Zr4AgZn3 (space group P4/mmm) by r2SCAN => average Zr Bader charge 1.14 e, average Ag Bader charge -1.32 e, average Zn Bader charge -1.08 e